Q: What does r²SCAN give for vacancy-ordered double perovskite rubidium hexabromostannate(IV)?
A: The ΔE_f is -1.52 eV atom⁻¹.